DFT results

## rubidium sodium technetium oxide (RbNaTcO4) (space group I-4, #82)
r2SCAN results
density of states effective mass for electrons: 2.3 m_e
CB effective density of states at 300 K: 8.9e+19 cm^-3
E(next same-spin CB) − E(lowest CB): 1.78 eV
energy distance to the bottom of the conduction band of opposite spin: 0.40 eV
effective hole mass: 14 m_e
DOS effective mass m*_DOS (holes): 10 m_e

## TaSr3P3O (space group Pnma, #62)
r2SCAN+rVV10 results
density of states effective mass for electrons: 1.8 m_e
CB effective density of states at 300 K: 6.3e+19 cm^-3
energy separation between the two lowest conduction bands: 0.00 eV
effective hole mass: 1.1 m_e
DOS effective mass m*_DOS (holes): 1.7 m_e
VB effective density of states at 300 K: 5.5e+19 cm^-3

## TlCeCuS3 (space group Cmcm)
r2SCAN results
density of states effective mass for electrons: 21 m_e
CB effective density of states at 300 K: 2.4e+21 cm^-3
energy separation between the two lowest conduction bands: 0.00 eV
effective hole mass: 2.0 m_e
DOS effective mass m*_DOS (holes): 3.9 m_e
VB effective density of states at 300 K: 2e+20 cm^-3

## platinum chromium tin oxide (PtCrSnO6) (space group P42nm, #102)
r2SCAN results
density of states effective mass for electrons: 9.4 m_e
CB effective density of states at 300 K: 7.2e+20 cm^-3
E(next same-spin CB) − E(lowest CB): 0.00 eV
energy distance to the bottom of the conduction band of opposite spin: 1.18 eV
effective hole mass: 2.2 m_e
DOS effective mass m*_DOS (holes): 4.4 m_e

## barium strontium magnesium selenide (BaSrMgSe3) (space group Pnma, #62)
r2SCAN+rVV10 results
density of states effective mass for electrons: 0.46 m_e
CB effective density of states at 300 K: 7.9e+18 cm^-3
energy separation between the two lowest conduction bands: 0.20 eV
effective hole mass: 1.1 m_e
DOS effective mass m*_DOS (holes): 1.1 m_e
VB effective density of states at 300 K: 3.1e+19 cm^-3

## manganese tin fluoride (MnSnF6) (space group R-3, #148)
r2SCAN+U results
density of states effective mass for electrons: 0.62 m_e
CB effective density of states at 300 K: 1.2e+19 cm^-3
E(next same-spin CB) − E(lowest CB): 1.47 eV
effective hole mass: 3.7 m_e
DOS effective mass m*_DOS (holes): 5.6 m_e
VB effective density of states at 300 K: 3.3e+20 cm^-3

## Sr3SeF3 (space group R-3, #148)
r2SCAN results
density of states effective mass for electrons: 1.7 m_e
CB effective density of states at 300 K: 5.5e+19 cm^-3
energy separation between the two lowest conduction bands: 0.49 eV
effective hole mass: 3.9 m_e
DOS effective mass m*_DOS (holes): 10 m_e
VB effective density of states at 300 K: 8.3e+20 cm^-3

## NaNi4(CO3)3(OH)3·3H2O (space group P63, #173)
r2SCAN+U+rVV10 results
density of states effective mass for electrons: 34 m_e
CB effective density of states at 300 K: 4.9e+21 cm^-3
E(next same-spin CB) − E(lowest CB): 0.00 eV
effective hole mass: 13 m_e
DOS effective mass m*_DOS (holes): 15 m_e
VB effective density of states at 300 K: 1.4e+21 cm^-3

## Rb3Mg2Cl7 (space group I4/mmm)
r2SCAN+rVV10 results
density of states effective mass for electrons: 0.43 m_e
CB effective density of states at 300 K: 7.1e+18 cm^-3
energy separation between the two lowest conduction bands: 0.51 eV
effective hole mass: 5.2 m_e
DOS effective mass m*_DOS (holes): 8.9 m_e
VB effective density of states at 300 K: 6.7e+20 cm^-3

## KSnCl3 (space group R3c)
r2SCAN+rVV10 results
density of states effective mass for electrons: 8.6 m_e
CB effective density of states at 300 K: 6.3e+20 cm^-3
energy separation between the two lowest conduction bands: 0.00 eV
effective hole mass: 1.8 m_e
DOS effective mass m*_DOS (holes): 2.0 m_e
VB effective density of states at 300 K: 6.9e+19 cm^-3

## sodium mercury antimonide (Na4HgSb2) (space group R-3m, #166)
r2SCAN+rVV10 results
density of states effective mass for electrons: 1.9 m_e
CB effective density of states at 300 K: 6.6e+19 cm^-3
energy separation between the two lowest conduction bands: 1.01 eV
effective hole mass: 0.94 m_e
DOS effective mass m*_DOS (holes): 2.1 m_e
VB effective density of states at 300 K: 7.8e+19 cm^-3

## half-Heusler TiPdSn (space group F-43m)
r2SCAN results
density of states effective mass for electrons: 2.2 m_e
CB effective density of states at 300 K: 8.5e+19 cm^-3
energy separation between the two lowest conduction bands: 0.26 eV
effective hole mass: 1.2 m_e
DOS effective mass m*_DOS (holes): 4.1 m_e
VB effective density of states at 300 K: 2.1e+20 cm^-3

## EuSnSbO6 (space group P312)
r2SCAN results
density of states effective mass for electrons: 7.6 m_e
CB effective density of states at 300 K: 5.3e+20 cm^-3
E(next same-spin CB) − E(lowest CB): 3.21 eV
energy distance to the bottom of the conduction band of opposite spin: 3.11 eV
effective hole mass: 5.0 m_e
DOS effective mass m*_DOS (holes): 5.5 m_e

## barium cerium nickel sulfide (BaCe2NiS5) (space group I4/mcm, #140)
r2SCAN results
density of states effective mass for electrons: 7.6 m_e
CB effective density of states at 300 K: 5.3e+20 cm^-3
E(next same-spin CB) − E(lowest CB): 0.00 eV
DOS effective mass m*_DOS (holes): 26 m_e
VB effective density of states at 300 K: 3.2e+21 cm^-3
energy separation to the next valence band of the same spin: 0.00 eV

## lithium copper nitride (Li7Cu2N3) (space group R-3m, #166)
r2SCAN results
density of states effective mass for electrons: 0.59 m_e
CB effective density of states at 300 K: 1.1e+19 cm^-3
energy separation between the two lowest conduction bands: 2.06 eV
effective hole mass: 1.7 m_e
DOS effective mass m*_DOS (holes): 2.8 m_e
VB effective density of states at 300 K: 1.2e+20 cm^-3

## C17H16O3S (space group P-1)
r2SCAN+rVV10 results
density of states effective mass for electrons: 8.6 m_e
CB effective density of states at 300 K: 6.3e+20 cm^-3
energy separation between the two lowest conduction bands: 0.00 eV
effective hole mass: 4.5 m_e
DOS effective mass m*_DOS (holes): 6.1 m_e
VB effective density of states at 300 K: 3.8e+20 cm^-3